First-principles data

With DFT-r2SCAN, we obtain for lead substituting for indium (next to 6 Cu) in hexagonal CoCuIn₂ (P6/mmm) (1/18 substitution) a DOS within ~0.4 eV of E_F of 0.379 states/eV per atom, a spin polarization near E_F of -22.20 %, a total magnetic moment per cell of 13.25 μ_B and a maximum spin magnetic moment on a single atom of 1.657 μ_B.
Calculations on the (100) surface of orthorhombic AuAg₄In (Cmmm) (8.2 Å slab) with DFT-PBEsol (remark: doubtful) yield a DOS within ~0.2 eV of E_F of 0.332 states/eV per atom.
Calculations on Mg2C (Fm-3m) with WC yield a volume per atom of 13.3 Å^3/atom.
Calculations on the (101) surface of tetragonal Sc₄Zn (I4/mmm) (12.7 Å slab) with DFT-r2SCAN yield a computed bandgap of 0.00 eV.
With r2SCAN+rVV10, we obtain for hexagonal Mg₆YAg₄ (P-6m2) a DOS within ~0.4 eV of E_F of 0.404 states/eV per atom.
With DFT-PBEsol, we obtain for a (001) film of NiGaO3 (about 9 Å thick ({0001} on the underlying hexagonal axes), with Sc for the outermost Ga) an electron affinity of 5.87 eV.
Calculations on tetragonal Co₄Pt₃Pd₂Ni (P4/mmm) with DFT-PBEsol yield an incompressibility of 235 GPa.
Calculations on the (11-20) surface of rhombohedral Nb₂CSb (R-3m) (8.2 Å slab) with MS-PBEl (remark: doubtful: it includes the strain energy of another functional's geometry) yield a surface energy γ of 1.97 J m⁻².
With HISS, we obtain for orthorhombic CsKMgPb (Ama2) a computed largest E_g near the Fermi energy of 0.330 eV and a computed HOMO-LUMO gap of 0.330 eV.
With DFT-r2SCAN, we obtain for Nb3N (Pnma) a unit-cell edge length a of 5.518 Å, a lattice constant b of 8.016 Å, a c-axis length of 5.470 Å, a mass per unit volume of 8.036 g cm⁻³, a mean distance to the closest neighbouring atom of 2.138 Å and a minimum interatomic distance of 2.128 Å.
With DFT-PBEsol, we obtain for hexagonal Cs₂AgAuTe₂ (P-6m2) a lowest zone-center optical phonon frequency (negative if imaginary) of 31.05 1/cm.
Calculations on indium substituting for silver (site 3 of 3) in monoclinic CaAg₆Al₆ (C2/m) (1/12 substitution) with DFT (LDA) yield a DOS within ~0.4 eV of E_F of 0.305 states/eV per atom.
With r2SCAN+rVV10, we obtain for the neutral lanthanum self-interstitial in tetragonal Mg₂LaZn₄ (I4/mmm) (pure-element reservoirs, 28-atom supercell) a formation energy of 5.15 eV.
With PBEsol+SOC, we obtain for copper substituting for indium in corundum-type In₂O₃ (25% Cu substitution) a total magnetic moment per cell of 1.996 μ_B, a maximum spin magnetic moment on a single atom of 0.876 μ_B and a highest atom-resolved orbital moment m_L in absolute value of 0.082 μ_B.
With DFT-PBEsol, we obtain for the (11-20) surface of CsLaTe2 (R-3m) (7.0 Å film) an electron affinity of 2.74 eV.
With MACE-MPA-0 (machine-learned potential), we obtain for V8W (I4/mmm) a volume per atom of 13.7 Å^3/atom.